(H₃O)Br·H₂O [P2₁/c] | r2SCAN+rVV10 | m_e* along [101] 0.38 m₀ | conduction-band effective mass normal to that direction 0.40 m₀
Er₃Os₄Ge₁₃ [Pm-3n] | r2SCAN | number of electrons in occupied 5d states per Er atom 2.1 | erbium 5d band centre (filled states only, Fermi level at zero) -3.24 eV | number of electrons in occupied 5d states per Os atom 7.2 | osmium 5d band centre (filled states only, Fermi level at zero) -2.84 eV | number of electrons in occupied 4s states per Ge atom 1.4 | germanium 4s band centre (filled states only, Fermi level at zero) -8.55 eV
ScPd2 [Pnma] | r2SCAN | L* (CIELAB colour) 74 | CIE 1976 a* coordinate 1 | b* coordinate in CIELAB colour space 3 | CIELAB chroma C* 3
BiNi2Te3 [P-3m1] | r2SCAN+rVV10 | density of states at the Fermi energy 0.58 per eV per atom
Re₃Se₄Cl [P-1] | r2SCAN+rVV10 | C11 132 GPa | C12 13.5 GPa | C13 14.0 GPa | C22 127 GPa | C23 15.8 GPa | C33 39.6 GPa
RaHCl [P4/nmm] | r2SCAN+rVV10 | avg. Bader charge (Ra) 1.56 e | avg. Bader charge (H) -0.72 e | avg. Bader charge (Cl) -0.84 e
RbB₃O₅ [P2₁2₁2₁] | r2SCAN | electron band mass 0.60 m₀
Ni₅Rh₄ [I4/mmm] | r2SCAN | L* (CIELAB colour) 88 | CIE 1976 a* coordinate -1 | b* coordinate in CIELAB colour space 2 | CIELAB chroma C* 2
Ba₂HfSnO₆ [Fm-3m] | r2SCAN | electron band mass 0.39 m₀
BaZn2Hf2O7 [I4/mmm] | r2SCAN | main component V_zz of the EFG tensor at Ba -4.44 ×10²¹ V/m² | (V_xx − V_yy)/V_zz at the Ba site 0.00 | magnitude of the Ba quadrupole coupling constant 25.3 MHz | highest nuclear quadrupole resonance frequency of barium 12.7 MHz | main component V_zz of the EFG tensor at Zn 3.74 ×10²¹ V/m² | (V_xx − V_yy)/V_zz at the Zn site 0.00
Hf₆MnFe₅ [Immm] | r2SCAN | bare intraband plasma frequency ħω_p 3.98 eV | minimum Drude plasma frequency over polarization directions 3.83 eV | lowest bulk plasmon energy 16.40 eV | solar-weighted absorptance of an optically thick sample 49 % | daylight transmittance of a 10 nm film 19 % | hyperbolic window width 0.00 eV
Sr₂TiSnO₆ [C2/m] | r2SCAN with spin–orbit coupling | valence-band spin-splitting energy 0.00 meV | coefficient α of the SOC-induced valence-band spin splitting 0.00 eV Å | conduction band spin-splitting energy 0.00 meV | spin-splitting coefficient α_CB 0.00 eV Å
La7BBr12 [R-3] | r2SCAN+rVV10 shifted to the HSE06 gap | long-wavelength limit of the optical refractive index n_∞ 3.72 | ε_inf 13.8 | n(589 nm) 1.96 | static electronic birefringence 1.638 | optical birefringence at 589 nm 0.107 | optical absorption edge at 1 μm⁻¹ (direct transitions only) 0.44 eV
YZr₅Al₃ [P6₃/mcm] | r2SCAN | Drude plasma frequency 3.08 eV | Fermi velocity v_F (rms) 3.26 ×10⁵ m/s | ρ_0 × λ 18.0 ×10⁻¹⁶ Ω m² | lowest Drude plasma frequency 2.89 eV | plasma frequency along the direction where it is highest 3.43 eV | figure of merit ρλ along the optimal transport axis 14.0 ×10⁻¹⁶ Ω m²
CsFeScF6 [C2] | r2SCAN+U | average Bader volume of Cs 37.5 Å³ | average Bader volume of Fe 10.1 Å³ | average Bader volume of Sc 8.2 Å³ | average Bader volume of F 16.9 Å³
Fe₃Zn [P2/m] | r2SCAN | net spin moment 1.93 Bohr magnetons per atom
Mg₂MnSnO₆ [R3] | r2SCAN+U shifted to the HSE06 gap | long-wavelength limit of the optical refractive index n_∞ 2.13 | ε_inf 4.54 | n(589 nm) 2.23 | static electronic birefringence 0.005 | optical birefringence at 589 nm 0.010 | Abbe's number 15
La8NiSn2 [C2/m] | r2SCAN | hyperbolic window width 0.00 eV | average interband ε₂ between 800 and 2500 nm 43
La2NiSn6 [Amm2] | r2SCAN | number of electrons in occupied 5d states per La atom 2.3 | lanthanum 5d band centre (filled states only, Fermi level at zero) -2.17 eV | number of electrons in occupied 4f states per La atom 0.1 | lanthanum 4f band centre (filled states only, Fermi level at zero) -1.49 eV | number of electrons in occupied 3d states per Ni atom 8.9 | nickel 3d band centre (filled states only, Fermi level at zero) -1.87 eV
La₃Pd₄Sn₆ [Pnma] | r2SCAN | number of electrons in occupied 5s states per Sn atom 1.4 | tin 5s band centre (filled states only, Fermi level at zero) -7.50 eV | number of electrons in occupied 5p states per Sn atom 2.7 | tin 5p band centre (filled states only, Fermi level at zero) -2.73 eV
LaAu₂Ga₃ [C2/m] | r2SCAN | ρλ figure of merit along the worst transport axis 26.1 ×10⁻¹⁶ Ω m²
Cs₅NpS₆ [C2/m] | r2SCAN+rVV10 | enthalpy of formation -1.33 eV/atom
BaBiBS4 [C2/m] | r2SCAN shifted to the HSE06 gap | optical absorption edge at 1 μm⁻¹ (direct transitions only) 3.02 eV | calculated blueshift of the absorption onset from the bandgap 0.24 eV | optical absorption edge at 10 μm⁻¹ (direct transitions only) 3.24 eV | α at 589 nm (direct transitions only) 0.00 per μm | maximum theoretical PV efficiency for a 0.5-micrometer-thick absorber (direct absorption only) 4.0 %
Mg₂(AsO₄)F [Cc] | r2SCAN | electron band mass 0.47 m₀